Q: What does RPBE give for P diffusion along the Σ13 (31-40)[0001] symmetric tilt grain boundary in hcp Ru (remark: the same calculation in r2SCAN missed its lab check)?
A: The ΔE for moving the solute from its most stable bulk Ru site to the segregation site (negative = downhill) is -2.09 eV.